Simulation summary

At the DFT-HSE06 level, a Ni-for-Al substitution (site 2 of 3) in tetragonal Al4 La2 Pd3 Pt1 in No. 115 (1 in 16) shows a density of states within about 0.4 eV of the Fermi level of 0.584 states/eV per atom. At the DFT-HSE06 level, a neutral Mg-on-Al antisite defect (site 2 of 3) in tetragonal ordered Mg$_{0.5}$Zn$_{1.5}$LaAl$_{2}$ in No. 115 (30-atom cell, from the pure elements) (remark: doubtful: it includes the strain energy of another functional's geometry) shows a defect formation energy of 0.48 eV. At the DFT-HSE06 level, a neutral Fe vacancy defect in double perovskite Ca$_{2}$FeSbO$_{6}$ (40-atom cell) (remark: not the ground state) shows a calculated widest gap near the Fermi level of 1.173 eV, a calculated gap between filled and empty levels of 1.173 eV, a net spin moment of the cell of 12 μB and a largest spin moment on one atom of 4.182 μB. According to AM05, rhombohedral Co1 Fe3 Si4 in No. 146 has a density of states within about 0.4 eV of the Fermi level of 0.803 states/eV per atom, a spin polarisation near the Fermi level of -6.93 % and a largest spin moment on one atom of 0.503 μB. According to PET-MAD-S 1.6 (machine-learned potential), tetragonal As1 Sc1 Te1 in No. 129 (remark: without LO-TO splitting) has a top optical phonon of 199 cm-1. According to DFT-HSE06, a Si-for-O substitution (site 1 of 3) in orthorhombic O5 Ta2 in No. 59 (10% Si) has a calculated widest gap near the Fermi level of 0.520 eV and a calculated gap between filled and empty levels of 0.000 eV. Experiment gives undoped O5 Ta2 (phase not stated) a band gap of 3.9 eV. At the MACE-MPA-0 (machine-learned potential) level, orthorhombic Os1 Si2 in No. 64 shows a volume of 14.4 Å³/atom. At the DFT-HSE06 level, a (010)-oriented surface of orthorhombic Bi1 Fr1 Pb1 in No. 44 (14.3 Å film) shows a calculated band gap of 1.10 eV. At the DFT-r2SCAN level, orthorhombic Fe1 Mn1 Mo2 V4 in No. 25 (remark: doubtful: the average over energy may be far from the value at the Fermi level itself, and can even change the other way) shows a density of states within about 0.4 eV of the Fermi level of 0.619 states/eV per atom. At the BEEF-vdW level, a (100)-oriented surface of monoclinic Au2 Cu4 Pt3 in No. 12 (16.0 Å film) shows a work function of 5.09 eV. According to r2SCAN+D3(BJ)-ATM, monoclinic N4 Ti3 V2 in No. 12 has an energy of formation of -1.67 eV/atom. According to optB88-vdW, a (10-10)-oriented surface of hexagonal Ni1 P1 Rh1 in No. 189 (20.4 Å film) has a density of states within about 0.2 eV of the Fermi level of 0.559 states/eV per atom.